DFT results

With r2SCAN, we obtain for monoclinic Nb<sub>2</sub>Ca<sub>4</sub>O<sub>9</sub> in P2<sub>1</sub>/c a pressure coefficient dω/dp of the highest optical phonon of 4.2 cm-1/GPa, a mode Grüneisen parameter of the highest-frequency phonon of 0.69, a lowest mode Grüneisen constant from 50 cm-1 upwards of 0.2 and a bulk modulus of 130 GPa.